Simulation summary

When VSi2 (vanadium disilicide) [Fddd] is calculated with DFT (PBEsol), the density of electronic states g(E) within roughly 0.2 eV on either side of the Fermi level is 0.491 states/eV per atom, the ħω_p (directional average) is 3.225 eV, the direction-averaged ρλ is 15.58 10⁻¹⁶ Ω m² and the relative energy vs. the P6422 polymorph is 25.65 meV per atom. Measurements on VSi2 (P6222) find a plasma energy of 2.75 eV (optical). We ran SCAN0 on AlAsGaP [R3m] (uniaxial strain ε = -1% along [0001]) and found that its computed band gap is 2.91 eV. When Cd4SSe3Te2Zn2 [C2] is calculated with DFT (PBEsol), the volume per atom is 27.4 Å^3/atom. We ran r2SCAN meta-GGA on LiCu2BiS4 [I-42m] (-0.75% biaxial strain in the (001) plane) and found that its lowest zone-center optical phonon frequency (negative if imaginary) is 70.83 cm^-1. When AsCeORu [P4/nmm] is calculated with DFT (PBEsol), the lowest zone-center optical phonon frequency (negative if imaginary) is 75.25 cm^-1. We ran mTASK on LaMnSbO6 [P312] (-1% biaxial strain in the (10-10) plane) and found that its maximum local spin moment is 3.146 Bohr magnetons. When WTi4 [C2/m] (on the lattice of WMo4) is calculated with HSE06 hybrid DFT, the computed band gap is 0.00 eV. We ran r2SCAN meta-GGA on MoP3ReTa [Cm] and found that its density of electronic states g(E) within roughly 0.2 eV on either side of the Fermi level is 0.392 states/eV per atom, its ħω_p (directional average) is 4.363 eV and its direction-averaged ρλ is 13.94 10⁻¹⁶ Ω m². When Cs2I4KRb [Cmmm] is calculated with DFT (PBEsol), the CBM effective mass is 0.34 m_0. When SSe2Y2 [Immm] (-1.5% (100) biaxial strain) is calculated with HSE06 hybrid DFT, the computed E_g (direct) is 2.413 eV. When N4S3Sb2Se [Cm] is calculated with rVV10, the computed band gap is 0.00 eV. When HgPbS2 [Pmn21] (under an applied pressure of 1 GPa) is calculated with MACE-MPA-0 (machine-learned potential) (remark: without LO-TO splitting), the ω_max(Γ) is 266 cm^-1. We ran DFT (PBEsol) on Al2O7Si2 [C2/m] and found that its formation energy per atom is -2.94 eV atom⁻¹. As measured, Al2O7Si2 (metakaolinite) has a formation enthalpy of -3.125 eV/atom (298 K). When RuTaW4 [Cmm2] is calculated with MACE-MPA-0 (machine-learned potential), the arithmetic mean of the Voigt and Reuss shear moduli is 112.3 GPa, the VRH-averaged elastic modulus E is 302.2 GPa, the Hill-averaged Poisson ratio is 0.345, the longitudinal wave velocity of the polycrystalline aggregate is 5.201 km s⁻¹, the transverse acoustic velocity v_T in polycrystalline form is 2.531 km s⁻¹ and the Debye temperature (elastic) is 335.6 K. When Hg6In3Nb2Ta [Cmmm] is calculated with DFT (PBEsol), the lowest zone-center optical phonon frequency (negative if imaginary) is 13.41 cm^-1. When SrCu2S2 [P-3m1] is calculated with r2SCAN meta-GGA, the lowest zone-center optical phonon frequency (negative if imaginary) is 63.41 cm^-1. We ran DFT (PBEsol) on AgAu3Te2Y4 [Imm2] and found that its crystal density is 8.468 g/cm^3, its mean nearest-neighbor separation is 2.916 Å, its cell parameter a is 4.555 Å, its cell length b is 14.34 Å, its c-axis lattice parameter is 7.865 Å and its avg. distance from Ag to its 3 NNs is 2.600 Å. When KPo2Y [P63/mmc] is calculated with DFT (PBEsol), the static relative permittivity is 15.2. When ordered NbW0.25Mo0.75 [P4/mmm] is calculated with N12, the density of electronic states g(E) within roughly 0.2 eV on either side of the Fermi level is 0.650 states/eV per atom. We ran MACE-MPA-0 (machine-learned potential) on Fe3RuPt4 [I4/mmm] (remark: not the ground state) and found that its formation energy per atom is -0.14 eV atom⁻¹. When YZr3 [P-6m2] is calculated with HSE06 hybrid DFT, the density of electronic states g(E) within roughly 0.2 eV on either side of the Fermi level is 0.812 states/eV per atom, the mean magnitude of the group velocity on the Fermi surface is 3.048 10⁵ m/s, the arithmetic mean of the Voigt and Reuss shear moduli is 46.88 GPa, the VRH-averaged elastic modulus E is 116.9 GPa, the elastic constant C11 is 145.1 GPa and the elastic constant C12 is 45.55 GPa. When chalcopyrite Sb2SiZn is calculated with rev-vdW-DF2, the formation energy per atom is 0.06 eV atom⁻¹. We ran PET-OMat-S (machine-learned potential) on As2C2Ti3W [P3m1] and found that its formation energy per atom is -0.71 eV atom⁻¹. When Hf4Sc [I4/m] is calculated with r²SCAN+rVV10, the density of electronic states g(E) within roughly 0.4 eV on either side of the Fermi level is 1.323 states/eV per atom.